Q: What does WC give for hexagonal Co4SiGe in P-6m2, No. 187?
A: The density of states within about 0.2 eV of the Fermi energy is 0.983 states/eV per atom.

Task: estimate the LDA result for Al5N3P2 in R-3m.
Answer: V/N 10.7 Å^3/atom